First-principles data

According to r²SCAN, Rh6 Sb1 Sn3 Sr1 (P-6m2) has a reflectivity at 450 nm of 47 %, a reflectivity at 550 nm of 50 %, a reflectivity at 633 nm of 55 % and a reflectivity at 650 nm of 56 %.

At the r2SCAN+rVV10 level, DyTlPo2 (R-3m) (remark: 4f levels left out) shows an E_hull of 0.0 meV atom⁻¹, a density of 9.07 g/cm³ and a formation energy per atom including spin-orbit coupling of -0.857 eV atom⁻¹.

According to r2SCAN shifted to the HSE06 gap, Cs3 F5 O1 Zr1 (I4mm) has a RI at 589 nm (polarization ⊥ c) of 1.53 and a refractive index n in the crystallographic c direction at λ = 589 nm of 1.60.

At the r2SCAN+rVV10 level, Cl6 K1 Na1 Ta1 (P-31c) shows an abs(m_spin) on Ta (SOC) of 0.54 μB and a total spin magnetic moment with spin-orbit coupling of 0.98 μB per formula unit.

At the r2SCAN+U level, Mg2FeRuO6 (R3) shows a B/G of 2.02, a speed of longitudinal sound waves of 7.84 km s⁻¹, a transverse sound velocity of 4.29 km s⁻¹, an average sound speed v_avg of 4.78 km s⁻¹, a Debye temperature of 655 K and an amorphous limit of the lattice thermal conductivity of 1.9 W/mK.

At the r²SCAN level, In2 Mg1 Pd4 Sc1 (R-3m) shows a bare Drude plasma energy of 5.35 eV, a minimum Drude plasma frequency over polarization directions of 4.57 eV, a first (lowest) plasmon energy of 11.96 eV, a localised surface plasmon Q factor (−ε1/ε2) for 633 nm light of 0.26, a solar absorptance αs (opaque) of 36 % and a daylight transmittance of a 10 nm film of 36 %.

According to r²SCAN, Ca1 Rh1 Sb2 (P4/nmm) has a cell volume per atom of 24.2 Å³ per atom.

According to r²SCAN, Mg5CuZn (P4/mmm) has a Bader volume averaged over Mg sites of 8.5 Å³, a Bader volume averaged over Cu sites of 51.0 Å³ and a Bader volume averaged over Zn sites of 44.1 Å³.